First-principles data

compound  symmetry  theory  E$_{form}$ [eV/atom]
CrMn5Ru2  C2  r²SCAN  -0.11
N$_{7}$Sr$_{5}$W$_{2}$  P-1, triclinic  r²SCAN  -1.16
Cu$_{3}$Zn$_{13}$  Amm2, orthorhombic  r²SCAN  -0.06
BrCaI$_{2}$K  P2$_{1}$/m, monoclinic  r²SCAN+rVV10  -1.89